DFT results

Formula & Space group & System & Method & Remark & Result \\
\hline
NiPtCuAl & Pmmm & on the lattice of AgPtCuAl & DFT-PBEsol & - & lowest optical phonon at the zone centre (negative if imaginary) 92.15 cm⁻¹ \\
Ir1 Mg1 Zn1 & Amm2 & - & DFT-PBEsol & - & lowest optical phonon at the zone centre (negative if imaginary) 74.61 cm⁻¹; electron-phonon coupling constant λ 0.188; electrons' mean free path at 300 K 17.69 nm \\
As1 Fe2 P1 Sr1 & I4mm & - & r2SCAN-L & - & volume 17.3 Å³/atom \\
Al2 As1 In2 N3 & Pm & - & OFR2 & - & calculated band gap 0.00 eV \\
Ti4 Zn1 & I4/mmm & - & MACE-MPA-0 (machine-learned potential) & - & bulk modulus 117 GPa \\
C1 Ge4 Si5 & R3m & -1% uniaxial strain along [0001] & DFT-PBEsol & - & lowest optical phonon at the zone centre (negative if imaginary) 59.12 cm⁻¹ \\
Pb3GeO8 & R-3 & - & DFT-HSE06 & - & calculated smallest direct gap 0.467 eV \\
Sc1 Y1 Zn4 & C2/m & - & DFT-HSE06 & - & formation energy -0.24 eV/atom \\
P3 Si1 Ta2 & P$\bar{4}$m2 & - & DFT (LDA) & doubtful: it includes the strain energy of another functional's geometry & formation energy -0.70 eV/atom \\
Ga3AlP2As2 & R3m & - & DD-r2SCANH & - & calculated band gap 2.15 eV \\
Ge4 S1 Se3 & R$\bar{3}$m & - & DFT-PBEsol & - & shear modulus (Hill average) 50.39 GPa; Young's modulus (Hill average) 121.1 GPa; elastic constant C11 130.9 GPa; elastic constant C12 27.15 GPa; elastic constant C13 45.18 GPa; elastic constant C33 111.3 GPa \\
ZnIn2Se4 & P-42m & - & DFT-PBEsol & - & lowest optical phonon at the zone centre (negative if imaginary) 53.39 cm⁻¹ \\
Sn7Se5Te2 & R-3m & +6.75% shear strain between [11-20] and [0001] & HISS & - & calculated band gap 0.00 eV \\
rhombohedral bismuth telluride & - & -3% uniaxial strain along [11-20] & rev-vdW-DF2 & - & lowest optical phonon at the zone centre (negative if imaginary) 40.56 cm⁻¹ \\
Zn4SSe2Te & Cmmm & - & DFT-r2SCAN & without LO-TO splitting & highest zone-center phonon frequency 212 cm-1 \\
In2 Se2 Te2 Zn1 & C2 & - & DFT-r2SCAN & - & mean electron effective mass 0.14 m_e \\